{"compound": "monoclinic La3IrZn3", "space_group": "C2/m, monoclinic", "method": "r²SCAN", "reflectance (450 nm) [%]": 53, "reflectance (550 nm) [%]": 55, "reflectance (633 nm) [%]": 58, "reflectance (650 nm) [%]": 58}